Computed values

crystal  symmetry  method  remark  result
Ca3Ag2Al  P4/mmm  MACE-MPA-0 (machine-learned potential)  -  lowest optical phonon at the zone centre (negative if imaginary) 55.74 cm⁻¹
Au₂Zn₄GeSi  P6̄m2, No. 187  MACE-MPA-0 (machine-learned potential)  -  energy of formation 0.10 eV/atom
MgNiP  P4/nmm, No. 129  r2SCAN meta-GGA  -  energy of formation -0.65 eV/atom
Hf2VTiN4  Pmm2  mBEEF  -  net moment 0.22 μB/atom
RbO₂Cl  Cmcm, No. 63  r2SCAN meta-GGA  -  static permittivity 5.5
Li2Tl2STe2Se  C2  optB88-vdW  -  energy of formation -0.61 eV/atom
HgSb₂S₂Cl₂  C2/m, No. 12  PET-OMat-S (machine-learned potential)  doubtful: it relaxed to a cell whose proportions differ from the given one's by over 8%  bulk modulus 7 GPa
Sc₂ZrN₃  Immm, No. 71  r2SCAN+SOC  -  energy of formation -2.16 eV/atom